DFT results

When adsorbed atomic I on the (111) surface of Cu [Fm-3m] (unreconstructed, with the A step (close-packed, with a square microfacet), on the vicinal (557) surface with terraces 12.4 Å wide, one I per 7.6 Å of step, with I at the step, bonded to 1 Cu of the step's foot, 1 Cu of the step's edge and 2 Cu of the terrace) is calculated with PBEsol, the vertical position with respect to the bulk-terminated step edge (positive upward) is 0.25 Å, the lateral offset from the unrelaxed step edge toward the lower terrace is 2.69 Å and the minimum I-Cu distance is 2.66 Å.